DFT results

[DFT-HSE06] wz-AlN:Ga,Lu with 12.5% Ga and 12.5% Lu as percentages of all cation sites, stress-free, Al36Ga6Lu6N48 SQS supercell, one configuration, monodomain (remark: not checked against measurements): piezoelectric constant e33 = 1.63 C/m2, piezoelectric constant e31 = -0.62 C/m2, piezoelectric constant e15 = -0.33 C/m2, clamped-film piezoelectric coefficient e31,f = -1.25 C/m2
[DFT-HSE06] C on Te's site in free-standing monolayer 2H-MoTe2 (remark: such sites, shapes and spins missed their lab check): total spin magnetization for charge state +1 = 1 Bohr magnetons, nearest-neighbor C–Mo distance in charge state +1 = 1.98 Å, Bader net charge on carbon in charge state +1 = -1.05 e, total spin magnetization for charge state 0 = 0.0 Bohr magnetons, nearest-neighbor C–Mo distance in charge state 0 = 2.03 Å, Bader net charge on carbon in charge state 0 = -1.02 e
[r2SCAN-D4//ωB97X-D3(BJ)] gaseous ZrH2F2, name: difluorodihydridozirconium (remark: not checked against measurements): vertical ionization energy = 10.95 eV, adiabatic ionization energy (AIE) including structural rearrangement of the cation = 8.54 eV, vertical electron affinity (VEA) = 0.51 eV, EA (adiabatic) = 0.80 eV, VDE (anion) = 1.14 eV
[HSE06-D3(BJ)//r2SCAN+rVV10] amorphous SiO2 surface with 1.4 free OH/nm², etch step (*O)3SiF + HCl(g) → (*O)2SiClF + *OH (HCl breaking the Si-O back bond), reacting Si: initial d(Si-F) = 1.58 Å, d(Si-O) = 1.63, 1.63, 1.65 Å, 1.65 Å bond broken, 1.45 nm² supercell (remark: not checked against measurements; one patch of a glass that a learned potential made; one site of one small amorphous model; the surface is metastable, as it has a lower form): reactant adsorption energy (negative if bound) = -0.47 eV
[LAK on r2SCAN geometries] amorphous In-Ga-Zn oxide (In:Ga:Zn = 1:3:6), Ga atom (neighbours O at 1.85, 1.86 and 1.86 Å; nearest metal Zn at 2.72 Å; 1.78 Å from the defect) with the most spin in its sphere at an O vacancy (charge +1; the missing O was bonded to 1 Ga and 2 Zn; nearest metals Zn at 1.6 Å, Ga at 1.8 Å, Zn at 2.4 Å, Zn at 2.6 Å and Ga at 2.8 Å) (remark: a learned potential made the glass; this form is never the stable one in HSE06): local s spin magnetization inside the PAW sphere = 0.092 electrons, p-orbital spin population in the atom's PAW sphere = 0.114 electrons, d-projected spin population within the atomic PAW sphere = 0.006 electrons
[r2SCAN + one-dimensional multiphonon theory with HSE06 coupling] zinc-blende SiGe, Cd_Si defect, ordered compound, not a random alloy, M_tot(q = -1) = 1 μB, M_tot(q = -2) = 0 μB (remark: less sure for a partly filled level; the carrier changes its orbital on the way; other routes probably dominate; such values missed their lab check badly, and real capture can be far faster): electron capture cross-section σ_n at 300 K via direct multiphonon emission, defect charge q = -1 before capture = 1.2e-20 cm²
[transition-state theory on rev-vdW-DF2//r2SCAN+rVV10] pristine TiN(100), reaction SiH3(nBu) → C4H11Si* + H* (by C-H scission, with the H going to the surface's N; SiH3(nBu) = butylsilane), cell footprint 1.16 nm², gas pressure set to 10 Pa (remark: this method missed its lab check on sticking probabilities; the product can fall back, so it assumes a further step that takes 1 s; with estimated vibrations): log10(net TOF / s⁻¹) at 150 °C, without competing reactions = -14.4, log10(net TOF / s⁻¹) at 250 °C, without competing reactions = -14.3, log10(net TOF / s⁻¹) at 350 °C, without competing reactions = -14.3, log10(net TOF / s⁻¹) at 450 °C, without competing reactions = -14.2
[HSE06-D3(BJ)//r2SCAN+rVV10] a-Al2O3 with a surface OH coverage of 7.2 per nm², reaction O-[C3H9Si]* + MoCl5 → O-MoCl4* + [C3H9Si]Cl at a full inhibitor layer of (dimethylamino)trimethylsilane (bound by SiMe3(NMe2) + H* → SiC3H9* + C2H7N; 2.7 per nm²), less one molecule per cell,, 1.11 nm² periodic slab model (remark: not checked against measurements; one patch of a glass that a learned potential made; the slab has a lower form): transition-state energy relative to the separated reactants = -0.02 eV, E_a from the adsorbed state = 1.54 eV, reaction energy from the separated reactants to the adsorbed products = -2.16 eV, overall energy change of reaction from isolated reactants to isolated products = -1.57 eV
[ωB97M-V/SMD//B3LYP-D4 with 12 explicit outer waters and a learned potential's vibrations] the aqueous conversion of [NiCl4(H2O)2]²⁻ (octahedral, triplet) to [NiCl4]²⁻ (tetrahedral, triplet), balanced by liquid water (remark: not checked against measurements; unsure by about 10 kJ/mol; a species may have a lower form): standard-state Gibbs free energy change (25 °C) = 19.0 kJ mol⁻¹
[rev-vdW-DF2] Ru_Ni in δ-Ni2Si(100) (Ni-terminated, 0.7 Å below the surface), axes chosen so that b < a < c: height h of Ru above the top atoms of the bare surface = -0.51 Å, off-center displacement of Ru = 0.16 Å, Ru–Si NN distance = 2.32 Å, Ru–Ni NN distance = 2.62 Å, Bader net atomic charge Q(Ru) = -0.79 e, max. host atom displacement = 0.12 Å
[r2SCAN with a full core hole] amorphous InGaZnO4, O atom (neighbours Ga at 1.91 Å (which has 5 O), In at 2.11 Å (5 O), In at 2.15 Å (6 O); 2.41 Å from the defect) at an O vacancy (charge 0; the missing O was bonded to 1 In and 3 Ga; nearest metals Ga at 1.8 Å, Ga at 2.3 Å, Ga at 2.3 Å, In at 2.4 Å and Ga at 3.6 Å) (remark: such values missed their lab check; a learned potential made the glass; it may ionize in a larger cell): chemical shift of the O K absorption edge onset vs. the same atom with the defect absent = -0.27 eV, O K-edge XANES centroid shift (same atom, with defect minus without) = -0.03 eV
[HSE06 on r2SCAN geometries] a-In–Ga–Zn–O with cation ratio In:Ga:Zn = 1:1:4, Ga atom (bonded to 4 O; 3.17 Å from the defect) at interstitial H (charge -1; as a hydroxyl; nearest metals Zn at 2.5 Å, Zn at 2.5 Å, Zn at 2.5 Å, Zn at 2.6 Å and Zn at 3.1 Å) (remark: such values missed their lab check; a learned potential made the glass; metals trap two of the electrons, and in HSE06 such forms are almost never as stable as charge +1): ⁷¹Ga quadrupolar coupling constant C_Q = -7.0 MHz